We ran r2SCAN+rVV10 on KNdGeS4 in P21 (remark: 4f levels left out) and found that its spontaneous polarisation is 9.1 μC/cm², its switching barrier upper bound is 5.8 meV/atom, its polar well depth upper bound is 5.8 meV/atom, its ideal switching field upper bound is 6.1 MV/cm and its non-polar reference's energy above the crystal is 5.8 meV/atom.
When doubly ordered perovskite HoNaNiO6W is calculated with r2SCAN+U (remark: 4f levels left out), the spontaneous polarisation is 20.5 μC/cm², the switching barrier upper bound is 40.7 meV/atom, the polar well depth upper bound is 40.7 meV/atom, the ideal switching field upper bound is 43.5 MV/cm and the non-polar reference's energy above the crystal is 40.7 meV/atom.
We ran DFT (r2SCAN) on Ca11Fe2N10 in Cm and found that its spontaneous polarisation is 20.3 μC/cm², its switching barrier upper bound is 28.4 meV/atom, its polar well depth upper bound is 28.4 meV/atom, its ideal switching field upper bound is 20.2 MV/cm and its non-polar reference's energy above the crystal is 28.4 meV/atom.
When In2O5Zn2 in P6_3/mmc is calculated with DFT (r2SCAN), the spontaneous polarisation is 0.0 μC/cm².
When K2ZnBr4 in P21 is calculated with r2SCAN+rVV10, the spontaneous polarisation is 4.5 μC/cm², the switching barrier upper bound is 0.9 meV/atom, the polar well depth upper bound is 0.9 meV/atom, the ideal switching field upper bound is 1.6 MV/cm and the non-polar reference's energy above the crystal is 0.9 meV/atom.
We ran DFT (r2SCAN) on BaMg2Ti2O7 in Imm2 and found that its spontaneous polarisation is 40.2 μC/cm², its switching barrier upper bound is 10.5 meV/atom, its polar well depth upper bound is 10.5 meV/atom, its ideal switching field upper bound is 5.7 MV/cm and its non-polar reference's energy above the crystal is 10.5 meV/atom.
We ran r2SCAN+U on Cr2NiO6Ti in R3 and found that its spontaneous polarisation is 92.4 μC/cm², its switching barrier upper bound is 237 meV/atom, its ideal switching field upper bound is 64.8 MV/cm and its non-polar reference's energy above the crystal is 237 meV/atom.
We ran r2SCAN+U on suzukiite (BaO7Si2V) and found that its spontaneous polarisation is 0.0 μC/cm².
We ran DFT (r2SCAN) on O6Pb2TiZr in P4mm and found that its spontaneous polarisation is 91.8 μC/cm², its switching barrier upper bound is 49.5 meV/atom, its polar well depth upper bound is 49.5 meV/atom, its ideal switching field upper bound is 9.7 MV/cm and its non-polar reference's energy above the crystal is 49.5 meV/atom. In experiments on PbZr0.5Ti0.5O3 (alloy), the spontaneous polarisation is 35.7 μC/cm² (MOD film on platinum, annealed at 700 C).
We ran r2SCAN+U on MnO6Sc2Sn in R3 and found that its spontaneous polarisation is 96.6 μC/cm², its switching barrier upper bound is 203 meV/atom, its polar well depth upper bound is 60.2 meV/atom, its ideal switching field upper bound is 103 MV/cm and its non-polar reference's energy above the crystal is 60.2 meV/atom.
When AsCaO5V in P2_1 is calculated with DFT (r2SCAN), the spontaneous polarisation is 2.3 μC/cm², the switching barrier upper bound is 1.6 meV/atom, the polar well depth upper bound is 1.6 meV/atom, the ideal switching field upper bound is 22.3 MV/cm and the non-polar reference's energy above the crystal is 1.6 meV/atom.
When CsO4PZn in Pna2_1 is calculated with DFT (r2SCAN), the spontaneous polarisation is 1.1 μC/cm², the switching barrier upper bound is 12.8 meV/atom, the polar well depth upper bound is 12.8 meV/atom, the ideal switching field upper bound is 194 MV/cm and the non-polar reference's energy above the crystal is 12.8 meV/atom.
We ran DFT (r2SCAN) on La2MgS5Zn in Cmc2_1 and found that its spontaneous polarisation is 32.1 μC/cm², its switching barrier upper bound is 67.3 meV/atom, its polar well depth upper bound is 67.3 meV/atom, its ideal switching field upper bound is 39.7 MV/cm and its non-polar reference's energy above the crystal is 67.3 meV/atom.
When Ca2MoO5 in C2 is calculated with DFT (r2SCAN), the spontaneous polarisation is 38.4 μC/cm², the switching barrier upper bound is 55.3 meV/atom, the polar well depth upper bound is 55.3 meV/atom, the ideal switching field upper bound is 26.1 MV/cm and the non-polar reference's energy above the crystal is 55.3 meV/atom.
When CaMg2O7Ti2 in Cmc2_1 is calculated with DFT (r2SCAN), the spontaneous polarisation is 27.2 μC/cm², the switching barrier upper bound is 63.0 meV/atom, the polar well depth upper bound is 63.0 meV/atom, the ideal switching field upper bound is 56.3 MV/cm and the non-polar reference's energy above the crystal is 63.0 meV/atom.
When B2BaHfO6 in R-3c is calculated with DFT (r2SCAN), the spontaneous polarisation is 0.0 μC/cm².
We ran DFT (r2SCAN) on ordered Hg0.5Zn0.5O in Pna2_1 and found that its spontaneous polarisation is 32.9 μC/cm², its switching barrier upper bound is 76.5 meV/atom, its polar well depth upper bound is 76.5 meV/atom, its ideal switching field upper bound is 35.9 MV/cm and its non-polar reference's energy above the crystal is 76.5 meV/atom.
When As2BaCaMg in Cmc2_1 is calculated with r2SCAN+rVV10, the spontaneous polarisation is 18.8 μC/cm², the switching barrier upper bound is 47.8 meV/atom, the polar well depth upper bound is 47.8 meV/atom, the ideal switching field upper bound is 23.6 MV/cm and the non-polar reference's energy above the crystal is 47.8 meV/atom.
We ran DFT (r2SCAN) on BeKO4P in Pna2_1 and found that its spontaneous polarisation is 2.2 μC/cm², its switching barrier upper bound is 18.9 meV/atom, its polar well depth upper bound is 18.9 meV/atom, its ideal switching field upper bound is 261 MV/cm and its non-polar reference's energy above the crystal is 18.9 meV/atom.
We ran r2SCAN+rVV10 on (O2)SnF5 in C2 and found that its spontaneous polarisation is 17.5 μC/cm², its switching barrier upper bound is 9.3 meV/atom, its polar well depth upper bound is 9.3 meV/atom, its ideal switching field upper bound is 10.5 MV/cm and its non-polar reference's energy above the crystal is 9.3 meV/atom.
When Al2S6Zn3 in R3 is calculated with DFT (r2SCAN), the spontaneous polarisation is 62.6 μC/cm², the switching barrier upper bound is 118 meV/atom, the polar well depth upper bound is 118 meV/atom, the ideal switching field upper bound is 38.8 MV/cm and the non-polar reference's energy above the crystal is 118 meV/atom.
We ran r2SCAN+U on Mn2(PO4)Cl in Pna21 and found that its spontaneous polarisation is 32.0 μC/cm², its switching barrier upper bound is 74.3 meV/atom, its polar well depth upper bound is 55.8 meV/atom, its ideal switching field upper bound is 90.1 MV/cm and its non-polar reference's energy above the crystal is 55.8 meV/atom.
When AlBa2ScSe5 in Cmc2_1 is calculated with r2SCAN+rVV10, the spontaneous polarisation is 28.3 μC/cm², the switching barrier upper bound is 169 meV/atom, the polar well depth upper bound is 158 meV/atom, the ideal switching field upper bound is 86.6 MV/cm and the non-polar reference's energy above the crystal is 158 meV/atom.
We ran r2SCAN+U on KNiO9P3 in R3 and found that its spontaneous polarisation is 1.8 μC/cm², its switching barrier upper bound is 18.1 meV/atom, its polar well depth upper bound is 18.1 meV/atom, its ideal switching field upper bound is 178 MV/cm and its non-polar reference's energy above the crystal is 18.1 meV/atom.
We ran r2SCAN+rVV10 on Bi2OSr4 in I4mm and found that its spontaneous polarisation is 4.7 μC/cm², its switching barrier upper bound is 0.2 meV/atom, its polar well depth upper bound is 0.2 meV/atom and its non-polar reference's energy above the crystal is 0.2 meV/atom.
We ran DFT (r2SCAN) on MgN4Sr2W in Pmmn and found that its spontaneous polarisation is 0.0 μC/cm².
We ran DFT (r2SCAN) on Bi2O9SrTa2 in Aea2 and found that its spontaneous polarisation is 48.0 μC/cm², its switching barrier upper bound is 7.6 meV/atom, its polar well depth upper bound is 7.6 meV/atom, its ideal switching field upper bound is 4.2 MV/cm and its non-polar reference's energy above the crystal is 7.6 meV/atom. Experiment gives Bi2O9SrTa2 (Cmc21) a spontaneous polarisation of 5.8 μC/cm² (ceramic, 298 K).
We ran DFT (r2SCAN) on ordered ZnSe0.5S0.5 in P3m1 and found that its spontaneous polarisation is 60.5 μC/cm², its switching barrier upper bound is 192 meV/atom, its polar well depth upper bound is 192 meV/atom, its ideal switching field upper bound is 39.0 MV/cm and its non-polar reference's energy above the crystal is 192 meV/atom.
We ran DFT (r2SCAN) on BaCa2In6O12 in P-6 and found that its spontaneous polarisation is 0.0 μC/cm².
When BiCr2O6Sc in R3 is calculated with r2SCAN+U, the spontaneous polarisation is 70.6 μC/cm², the switching barrier upper bound is 57.7 meV/atom, the polar well depth upper bound is 57.7 meV/atom, the ideal switching field upper bound is 18.1 MV/cm and the non-polar reference's energy above the crystal is 57.7 meV/atom.
We ran DFT (r2SCAN) on BiGaO3 in Cm and found that its spontaneous polarisation is 153 μC/cm², its switching barrier upper bound is 190 meV/atom, its polar well depth upper bound is 190 meV/atom, its ideal switching field upper bound is 30.7 MV/cm and its non-polar reference's energy above the crystal is 190 meV/atom.
We ran r2SCAN+rVV10 on ordered MoSe0.5S1.5 in P-6m2 and found that its spontaneous polarisation is 0.0 μC/cm².